DFT results

[ωB97X-D3(BJ)] gaseous (CH3)3CNH2: electric dipole moment = 1.29 D
[ωB97X-D3(BJ)] gaseous Ti(SiF3)F3: electric dipole moment = 1.82 D
[ωB97X-D3(BJ)] gaseous AlH(N(CH3)2)2: electric dipole moment = 0.94 D
[ωB97M-V without VV10//ωB97X-D3(BJ)] gaseous GaCpCl2, name: dichloro(cyclopentadienyl)gallium: electric dipole moment = 2.82 D
[PBE0-D3(BJ)] gaseous ZrCpMe3: molecular dipole moment = 1.08 D, highest occupied molecular orbital (HOMO) energy = -7.04 eV, calculated ΔE_HOMO-LUMO = 6.19 eV, ZPE correction to the electronic energy = 488.2 kJ/mol, standard molar entropy S°_m(298 K) = 486 J/(mol K), harmonic ν̃ of the most intense IR band = 822 cm^-1
[scalar-relativistic r2SCAN] isolated neutral Ir–Tl atom pair, lowest electronic state found, positive if the Tl end is positive: net electric dipole at a pair distance of 1.6 Å = 0.95 D, net electric dipole at a pair distance of 1.8 Å = 0.95 D, net electric dipole at a pair distance of 2 Å = 1.36 D, net electric dipole at a pair distance of 2.2 Å = 2.06 D, net electric dipole at a pair distance of 2.4 Å = 1.10 D
[scalar-relativistic r2SCAN] an isolated pair of neutral He and Cl atoms, lowest electronic state found, positive if the Cl end is positive: net electric dipole at a pair distance of 0.25 Å = 1.09 D, net electric dipole at a pair distance of 0.3 Å = 0.12 D, net electric dipole at a pair distance of 0.35 Å = 0.18 D, net electric dipole at a pair distance of 0.4 Å = 0.41 D, net electric dipole at a pair distance of 0.45 Å = 0.65 D, net electric dipole at a pair distance of 0.5 Å = 0.86 D
[PBE0-D3(BJ)] gaseous GaCl3(thf), thf: tetrahydrofuran: molecular dipole moment = 6.74 D, highest occupied molecular orbital (HOMO) energy = -8.57 eV, calculated ΔE_HOMO-LUMO = 7.78 eV, ZPE correction to the electronic energy = 324.3 kJ/mol, standard molar entropy S°_m(298 K) = 462 J/(mol K), harmonic ν̃ of the most intense IR band = 888 cm^-1
[scalar-relativistic r2SCAN] isolated neutral Si–W atom pair, lowest electronic state found, positive if the W end is positive: net electric dipole at a pair distance of 1.2 Å = 1.82 D, net electric dipole at a pair distance of 1.3 Å = -1.14 D, net electric dipole at a pair distance of 1.4 Å = -0.28 D, net electric dipole at a pair distance of 1.5 Å = 0.35 D, net electric dipole at a pair distance of 1.6 Å = 0.82 D, net electric dipole at a pair distance of 1.8 Å = 1.50 D
[ωB97M-V without VV10//ωB97X-D3(BJ)] gaseous c-C4H6F2, name: 1,1-difluorocyclobutane: electric dipole moment = 2.52 D, orientationally averaged static electronic polarizability = 7.25 Å3
[scalar-relativistic r2SCAN] isolated neutral Sn–Ta atom pair, lowest electronic state found, positive if the Ta end is positive: net electric dipole at a pair distance of 0.4 Å = 0.30 D, net electric dipole at a pair distance of 0.45 Å = 2.63 D, net electric dipole at a pair distance of 0.5 Å = 4.91 D, net electric dipole at a pair distance of 0.6 Å = 5.34 D, net electric dipole at a pair distance of 0.7 Å = 4.85 D, net electric dipole at a pair distance of 0.8 Å = 4.37 D
[scalar-relativistic r2SCAN] isolated neutral Ar–I atom pair, lowest electronic state found, positive if the I end is positive: net electric dipole at a pair distance of 1.2 Å = -2.49 D, net electric dipole at a pair distance of 1.3 Å = -0.35 D, net electric dipole at a pair distance of 1.4 Å = -0.44 D, net electric dipole at a pair distance of 1.5 Å = -0.50 D, net electric dipole at a pair distance of 1.6 Å = -0.99 D, net electric dipole at a pair distance of 1.8 Å = -2.96 D
[PBE0-D3(BJ)] gaseous Ti(NMe2)3(NiPr2): molecular dipole moment = 0.37 D, highest occupied molecular orbital (HOMO) energy = -5.59 eV, calculated ΔE_HOMO-LUMO = 5.15 eV, ZPE correction to the electronic energy = 1154.9 kJ/mol, standard molar entropy S°_m(298 K) = 695 J/(mol K), harmonic ν̃ of the most intense IR band = 2967 cm^-1
[scalar-relativistic r2SCAN] isolated neutral Se–I atom pair, lowest electronic state found, positive if the I end is positive: net electric dipole at a pair distance of 2.2 Å = 0.86 D, net electric dipole at a pair distance of 2.4 Å = 0.59 D
[ωB97M-V without VV10//ωB97X-D3(BJ)] gaseous CH3CHFCH3, name: 2-fluoropropane: electric dipole moment = 1.99 D, orientationally averaged static electronic polarizability = 6.13 Å3
[ωB97X-D3(BJ)] gaseous RhH(CH2CHCH2)(OH)(CO): electric dipole moment = 3.86 D
[ωB97M-V without VV10//ωB97X-D3(BJ)] gaseous SiMe(OH)2, name: dihydroxo(methyl)silicon: electric dipole moment = 1.38 D
[scalar-relativistic r2SCAN] an isolated pair of neutral Si and Te atoms, lowest electronic state found, positive if the Te end is positive: net electric dipole at a pair distance of 0.25 Å = 1.17 D, net electric dipole at a pair distance of 0.3 Å = -1.18 D, net electric dipole at a pair distance of 0.35 Å = -1.68 D, net electric dipole at a pair distance of 0.4 Å = 1.31 D, net electric dipole at a pair distance of 0.45 Å = -2.16 D, net electric dipole at a pair distance of 0.5 Å = -1.07 D
[ωB97M-V without VV10//ωB97X-D3(BJ)] gaseous InBr2, name: indium dibromide: electric dipole moment = 2.29 D
[ωB97M-V without VV10//ωB97X-D3(BJ)] gaseous Si(iPr)Cl2, name: dichloro(isopropyl)silicon: electric dipole moment = 2.24 D
[PBE0-D3(BJ)] gaseous Ru(CO)5: μ = 0.00 D, highest occupied molecular orbital energy = -7.12 eV, calculated E_LUMO − E_HOMO = 5.68 eV, zero-point correction = 108.5 kJ/mol, S° at 298 K = 442 J/(mol K)
[ωB97M-V without VV10//ωB97X-D3(BJ)] gaseous Cu(OMe)2, name: dimethoxocopper: electric dipole moment = 0.01 D
[PBE0-D3(BJ)] gaseous [Re(CO)5]2: molecular dipole moment = 0.00 D, highest occupied molecular orbital (HOMO) energy = -7.10 eV, calculated ΔE_HOMO-LUMO = 5.01 eV, ZPE correction to the electronic energy = 228.0 kJ/mol, standard molar entropy S°_m(298 K) = 678 J/(mol K), harmonic ν̃ of the most intense IR band = 2118 cm^-1
[ωB97M-V without VV10//ωB97X-D3(BJ)] gaseous InHFCl, name: chlorofluorohydridoindium: electric dipole moment = 3.04 D
[scalar-relativistic r2SCAN] isolated neutral Na–Pb atom pair, lowest electronic state found, positive if the Pb end is positive: net electric dipole at a pair distance of 2 Å = -3.85 D, net electric dipole at a pair distance of 2.2 Å = -4.67 D, net electric dipole at a pair distance of 2.4 Å = -5.33 D, net electric dipole at a pair distance of 2.6 Å = -5.89 D
[PBE0-D3(BJ)] gaseous PtCl2(tmeda), tmeda: tetramethylethylenediamine: molecular dipole moment = 11.23 D, highest occupied molecular orbital (HOMO) energy = -6.10 eV, calculated ΔE_HOMO-LUMO = 5.39 eV, ZPE correction to the electronic energy = 607.3 kJ/mol, standard molar entropy S°_m(298 K) = 484 J/(mol K), harmonic ν̃ of the most intense IR band = 3026 cm^-1
[scalar-relativistic r2SCAN] isolated neutral P–Te atom pair, lowest electronic state found, positive if the Te end is positive: net electric dipole at a pair distance of 0.6 Å = -0.64 D, net electric dipole at a pair distance of 0.7 Å = 1.79 D, net electric dipole at a pair distance of 0.8 Å = 2.50 D, net electric dipole at a pair distance of 0.9 Å = 2.32 D, net electric dipole at a pair distance of 1 Å = 1.90 D, net electric dipole at a pair distance of 1.1 Å = 1.47 D
[PBE0-D3(BJ)] gaseous GeH3(iPr): molecular dipole moment = 0.90 D, highest occupied molecular orbital (HOMO) energy = -7.90 eV, calculated ΔE_HOMO-LUMO = 7.67 eV, ZPE correction to the electronic energy = 305.8 kJ/mol, standard molar entropy S°_m(298 K) = 339 J/(mol K), harmonic ν̃ of the most intense IR band = 2128 cm^-1
[ωB97X-D3(BJ)] gaseous Ru(OH)2F4 (remark: spin-contaminated): electric dipole moment = 3.05 D
[ωB97M-V without VV10//ωB97X-D3(BJ)] gaseous Ge2H4, name: digermene: electric dipole moment = 0.01 D
[PBE0-D3(BJ)] gaseous P(iBu)3: molecular dipole moment = 1.06 D, highest occupied molecular orbital (HOMO) energy = -6.16 eV, calculated ΔE_HOMO-LUMO = 5.97 eV, ZPE correction to the electronic energy = 966.8 kJ/mol, standard molar entropy S°_m(298 K) = 556 J/(mol K), harmonic ν̃ of the most intense IR band = 3036 cm^-1
[PBE0-D3(BJ)] gaseous MgCp(tBu): molecular dipole moment = 1.06 D, highest occupied molecular orbital (HOMO) energy = -5.84 eV, calculated ΔE_HOMO-LUMO = 5.35 eV, ZPE correction to the electronic energy = 533.7 kJ/mol, standard molar entropy S°_m(298 K) = 444 J/(mol K), harmonic ν̃ of the most intense IR band = 2952 cm^-1